First-principles data

Formula  System  Theory  Remark  Lowest harmonic normal-mode frequency within the band [cm^-1]  Position of the band's highest-lying mode in the harmonic approximation [cm^-1]
α-cristobalite SiO2(101) with 4.9 single silanols per nm²  band of the bend of CH bonded to two C and Ru (mixed with the C-C stretch of CH bonded to two C and Ru; umbrella of CH3 bonded to C; the highest in wavenumber of 5 such; 2 modes per cell) at the reacting site after the step O-H* + Ru(EtCp)(dmpd) → O-Ru(EtCp)* + Hdmpd (dmpd = 2,4-dimethylpentadienyl), 1.6 nm² cell  r2SCAN+rVV10  such values missed their lab check in r2SCAN+rVV10; the product may have lower forms  1394  1405